First-principles data

formula & space group & system & theory & remark & result \\
\hline
BiSbTe3 & - & sheet, +1.5% biaxial strain in its plane & DFT (PBEsol) & without LO-TO splitting & maximum zone-center phonon frequency (no LO-TO splitting) 164 cm⁻¹ \\
Ba2SnTiO6 & Fm-3m & -1% biaxial strain in the (001) plane & PBE0 & - & computed minimum direct energy gap 5.129 eV \\
MnFeCoNi5 & Pmm2 & +1.2% biaxial strain in the (001) plane & DFT (PBE) & - & electronic DOS in a window of about ±0.2 eV centered on the Fermi energy 0.744 states/eV per atom; near-E$_{F}$ spin polarization -20.80 %; maximum spin magnetic moment on a single atom 3.045 μB \\
Sn2SeTe & Pmn21 & on the lattice of Ge2SeTe & hybrid DFT (HSE06) & - & computed VBM–CBM gap 0.00 eV \\